trigonal WCr<sub>7</sub>N<sub>8</sub> [P3m1, no. 156]
functional: GGA-PBE
electronic DOS in a window of about ±0.4 eV centered on the Fermi energy: 0.650 states/eV per atom